ε-dititanium nitride [#136] ((001) surface orientation, in-plane transport direction orthogonal to [100], no grain boundaries, purely diffuse surface scattering) was studied in r2SCAN + a Boltzmann size-effect model (remark: not checked against measurements; its bulk resistivity comes from a calculation that missed its lab check), where its square-wire resistivity at 295 K (5 nm wide) equals 79.2 μΩ cm, its square-wire resistivity at 295 K (10 nm wide) equals 57.6 μΩ cm and its square-wire resistivity at 295 K (20 nm wide) equals 47.0 μΩ cm.

F atom adsorbed on the surface of a freestanding 1T-HfSe2 monolayer was studied in r2SCAN+rVV10 (remark: depends on the cell's size; not checked against measurements), where its binding energy of the free neutral atom to the sheet (positive if bound) equals 3.08 eV.

Within HSE06-D3(BJ)//r2SCAN+rVV10, the reaction Si2H5* + H* → SiH2* + SiH4(g) (elimination from an adsorbed fragment; the group's SiH3 leaves with the other site's H) at two neighbouring atoms of a step's edge (Si-Si2H5 and Si-H) on Si(001)-(2×1):H surface with SB steps of the nonrebonded type, bare only at the reaction site (periodic surface cell, 4.73 nm²) (remark: not checked against measurements; includes a rearrangement after desorption) is found to have a desorption energy of the gaseous product of -1.15 eV.

Within r2SCAN+rVV10 on rescaled r2SCAN geometries, B migration by the interstitial mechanism in Ru [P63/mmc] (remark: the same calculation in r2SCAN missed its lab check on diffusivities) is found to have a migration barrier for diffusion along [001] (without zero-point energy) of 1.76 eV and a migration barrier for diffusion along [001] (with zero-point energy from r2SCAN) of 1.74 eV.

the gas-phase reaction Al(C2H5)2F → Al(C2H5)2 + F was studied in ωB97M-V//PBE0-D3(BJ) (remark: not checked against measurements), where its reaction enthalpy at 298 K equals 672.6 kJ/mol.

Within r2SCAN-D4 on a saddle from the learned potential OrbMol-v2, the InCl2 + SiCl4 abstraction channel of the gas-phase InCl3 + SiCl3 reaction (remark: not checked against measurements; DFT didn't confirm this saddle) is found to have a transition-state electronic energy relative to the separated reactants (doublet path) of -27.2 kJ/mol.

Within r2SCAN meta-GGA, nitrogen incorporated in place of oxygen in an amorphous oxide of In, Ga and Zn in the atomic ratio 3:2:1 (averaged over sites, Fermi level at E_C, chemical potentials from ½N2 and ½O2) (remark: a learned potential made the glass; not checked against measurements, and a related check on crystals missed) is found to have a formation energy (charge +1) of 5.40 eV and a formation energy (charge -1) of 4.02 eV.

Within HSE06 on r2SCAN geometries, an O atom (bonded to 2 Ga and 1 Zn; to 1 In, 2 Ga and 1 Zn without the defect; 3.99 Å from the defect) at interstitial H (charge +1; as a hydroxyl; nearest metals Ga at 2.2 Å, Ga at 2.5 Å, Ga at 2.7 Å, In at 2.8 Å and Ga at 3.3 Å) in non-crystalline In–Ga–Zn oxide with [In]:[Ga]:[Zn] = 2:2:1 (remark: such values missed their lab check; a learned potential made the glass) is found to have a quadrupole coupling C_Q of ¹⁷O of -4.83 MHz.

Within r2SCAN meta-GGA, CoSi2 [Fm-3m] (fluorite-type structure, in uniaxial strain normal to (111), lateral lattice held) is found to have a longitudinal modulus (at small strain) of 336 GPa.

An In atom (bonded to 5 O; to 6 O without the defect; 2.77 Å from the defect) at an O vacancy (charge +2; the missing O was bonded to 3 In and 1 Ga; nearest metals Ga at 1.6 Å, In at 2.1 Å, In at 2.5 Å, In at 2.8 Å and In at 3.3 Å) in non-crystalline In–Ga–Zn oxide with [In]:[Ga]:[Zn] = 4:1:1 was studied in r2SCAN meta-GGA (remark: not checked against measurements; a learned potential made the glass; without the cell's charged background, about 0.2 eV higher per unit of positive charge; with the core hole its sign may differ), where its initial-state In 1s binding-energy shift (relative to its element's mean in the defect-free film) equals -0.09 eV and its initial-state In 1s binding-energy shift (relative to the same atom without the defect) equals 0.01 eV.

orthorhombic Y3Ge5 (r2SCAN-relaxed structure, a < c < b) was studied in HSE06 + Boltzmann transport with a constant mean free path (remark: not checked against measurements), where its transverse orbital magnetoresistance Δρ/ρ (averaged over three axes, with field times mean free path at 100 T nm) equals 3.1 %, its transverse orbital magnetoresistance Δρ/ρ (averaged over three axes, with field times mean free path at 1000 T nm) equals 66 %, its longitudinal orbital magnetoresistance Δρ/ρ (averaged over three axes, with field times mean free path at 100 T nm) equals 1.1 % and its longitudinal orbital magnetoresistance Δρ/ρ (averaged over three axes, with field times mean free path at 1000 T nm) equals 16 %.

Within HSE06 on r2SCAN+rVV10 geometries, antipolar orthorhombic (Pbca) HfO2 with Ce on 6.25% of the cation sites (clamped to the polar phase's (111) plane at -2% biaxial strain, in its own lowest orientation, one quasi-random Hf30Ce2O64 cell) (remark: not checked against measurements) is found to have a highest filled level relative to the polar Pca21 film's (aligned at the anions) of -0.12 eV and a lowest empty level relative to the polar Pca21 film's (aligned at the anions) of 0.05 eV.

Within r2SCAN+rVV10, SnS-structured monolayer GeS (at -2% biaxial strain, uniform polarization reversal at fixed lattice, at the transition state) (remark: not checked against measurements) is found to have a shortest Ge-S distance (Ge with 5 neighbors) of 2.33 Å and a longest Ge-S distance (Ge with 5 neighbors) of 3.28 Å.

Within LAK, V_O in the m-HfO2(010)/Mo(110) stack (two Mo(110) electrodes, O excess of 5.6 nm⁻²) (in monoclinic HfO2, 6.9 Å from the outermost electrode layer at interface 2, site with 4 Hf nearest neighbours, areal density 9.4×10¹³ cm⁻²) (remark: one site in one model; not checked against measurements) is found to have a formation energy at the electrode's Fermi level (against O2 molecules) of 6.67 eV, a scavenging energy to move this site's O into the electrode (negative if favourable) (between the electrode's inner atoms) of 6.01 eV and an energy to move this site's O to the nearer interface (negative if favourable) of 2.88 eV.

Within r2SCAN+rVV10//rev-vdW-DF2, dissociation of adsorbed SiI4 into SiI3* and I* on Si-terminated t-MoSi2(112) (tetragonal) (remark: not checked against measurements; an adsorbate has partly split) is found to have a reaction energy (each species adsorbed separately) of -0.68 eV.

H interstitial defect in a low-density amorphous InGaZnO4 network (5.53 g cm⁻³) (structure 4, 168 atoms per cell, E_F = E_C, μ = ½E(H2)) was studied in HSE06 (relaxed in HSE06) (remark: a learned potential made the glass; not checked against measurements), where its formation energy at the most stable site (charge -1, counting only the hydride at -1) equals 0.41 eV.

gaseous SiH(OMe)2 (name: hydridodimethoxosilicon) was studied in ωB97M-V//ωB97X-D3(BJ), where its Si 3p share of the orbital emptied by vertical ionization equals 44 %, its O 2p share of the orbital emptied by vertical ionization equals 21 %, its Si 3s share of the orbital emptied by vertical ionization equals 19 %, its H 1s share of the orbital emptied by vertical ionization equals 10 %, its share of the orbital emptied by vertical ionization that lies outside the free atoms' occupied shells equals 5 % and its root-mean-square radius of the orbital emptied by vertical ionization equals 1.7 Å.

The reaction Mo(CO)6 → Mo(CO)5* + CO* at a full inhibitor layer of pyridine (bound by pyridine → C5H4N* + ½ H2; 4.6 per nm²), less one molecule per cell, on bare Mo(110) surface (simulation cell cross-section 1.54 nm²) was studied in r2SCAN+rVV10, where its Bader charge of the reacting C atom at the transition state equals -0.20 e.

Within CCSD(T)//ωB97X-D3(BJ), the gas-phase dissociative electron attachment e⁻ + SiH3(nBu) → SiH3⁻ + nBu (remark: not checked against measurements) is found to have a thermochemical threshold energy at 0 K of 2.24 eV.

Within HSE06//r2SCAN+rVV10, the removal of one surface atom as SiF4(g) on β-Si3N4(0001) surface with initial F and NH coverages of 6.0 and 6.0 nm⁻², respectively, after uptake of 1.3 HF per nm² (1.50 nm^2 surface supercell) (remark: not checked against measurements; a rebuilt layer, which a real surface needn't reach; an upper bound) is found to have a removal energy (at the easiest site found, with any ligands taken from the surface) of 3.99 eV.

An ordered monolayer of the amine C12H27N (R-NH2 → RNH2*, R = dodecyl) on clean TiO2 anatase (101) (surface density 2.58 molecules per nm², 1 in each cell) was studied in rev-vdW-DF2, where its number of gauche bonds in the tails equals 0 per cell, its mean number of bonds to the surface equals 1 per molecule and its bond length from the molecule's N to the surface's Ti equals 2.29 Å.

Within GGA-PBEsol, O interstitial in an Mo(110)/amorphous Al2O3/Mo(110) stack (located in the electrode at a distance of 3.3 Å from interface #1, areal concentration 8.9×10¹³ cm⁻²) (remark: one site in one model; not checked against measurements) is found to have a formation energy at the electrode's Fermi level (against O2 molecules) of -0.79 eV.

the reaction Co(iPr-amd)2* → Co(iPr-amd)* + iPr-amd* on Co/Si-terminated CoSi(100) (iPr-amd: N,N'-diisopropylacetamidinate) was studied in r2SCAN+rVV10//rev-vdW-DF2 (remark: the same calculation in rev-vdW-DF2 missed its lab check; the energy of spin polarization is rev-vdW-DF2's; close to its periodic image, so may depend on the cell's size; may be off by tenths of an eV, from the treatment of spin; may be bound too weakly, as this method favours another spin; the barrier may be far too high, as the path may not begin at the reactant's lowest pose; only an estimate, as no saddle converged; the slab's lower magnetic state isn't used), where its activation barrier from the adsorbed reactant equals 1.55 eV.

(10-13)[1-210] symmetric tilt grain boundary in hcp Os was studied in r2SCAN meta-GGA (remark: not checked against measurements), where its work of separation to the crystal's plain, relaxed faces equals 6.90 J/m² and its work of cleaving the perfect crystal on the boundary's planes equals 7.84 J/m².